We ran WC on orthorhombic Nb3Ru [Immm] and found that its heat of formation is -0.2 eV/atom.
We ran BEEF-vdW on rhombohedral ordered In0.8Al0.2P [R3m] and found that its heat of formation is -0.3 eV/atom.